Calculated properties

compound	space group	system	method	remark	highest zone-center phonon [cm⁻¹]
C<sub>6</sub>H<sub>9</sub>FO<sub>4</sub>	P2<sub>1</sub>2<sub>1</sub>2<sub>1</sub>, no. 19	P = 6 GPa	rVV10	without LO-TO splitting	3243